step in which adsorbed CH2CCCCH and adsorbed O react to give adsorbed CHCCCCH and adsorbed OH on Mo(110)
functional: harmonic transition-state theory on rev-vdW-DF2
remark: this method missed its lab check on barriers
log10(k_f/s⁻¹) at 200 °C, per site at unit coverages: -1.4
log10(k_f/s⁻¹) at 300 °C, per site at unit coverages: 1.1
log10(k_f/s⁻¹) at 400 °C, per site at unit coverages: 2.8
log10(k_rev/s⁻¹) at 300 °C, per site at unit coverages: 6.7

HCN(ads) → CN(ads) + H(ads) on tetragonal MoSi2(110) (Mo/Si termination)
functional: harmonic transition-state theory on rev-vdW-DF2
remark: this method missed its lab check on barriers; a much lower path may exist
log10(k_f/s⁻¹) at 200 °C: -1.4
log10(k_f/s⁻¹) at 300 °C: 1.4
log10(k_f/s⁻¹) at 400 °C: 3.3
log10(k_rev/s⁻¹) at 300 °C, per site at unit coverages: 7.0
log10 of the reactive sticking coefficient at 300 °C: 0.0